DFT results

compound  system  method  remark  mean phonon-defect scattering rate (2 THz) [ns⁻¹]  mean phonon-defect scattering rate (3 THz) [ns⁻¹]  mean phonon-defect scattering rate (4 THz) [ns⁻¹]  mean phonon-defect scattering rate (6 THz) [ns⁻¹]  mean phonon-defect scattering rate (8 THz) [ns⁻¹]  mean phonon-defect scattering rate (12 THz) [ns⁻¹]
β-SiC  Al_C center, defect conc. 1E20/cm3, q = +1, 2 unpaired e⁻, excl. free-carrier scattering  PBEsol (partly with r2SCAN force constants) + T-matrix and Boltzmann transport  the same calculation in r2SCAN missed its lab check on dopants that give free carriers; the defect's scattering is probably a little low; leaves out scattering by the defect's spin or reorientation; rough, as its electronic state depends on the k-points; sensitive to a small gap between the defect's levels  1.0  8.3  200  250  210  150